Simulation summary

At the r2SCAN+SOC level, BaSrMgPd [R3m] (remark: doubtful) shows an average v_F of 3.442 10⁵ m/s.
At the MACE-MPA-0 (machine-learned potential) level, full-Heusler Ni2MnSn (110) (film 8.4 angstroms in thickness) shows a specific surface energy of 1.28 J/m2.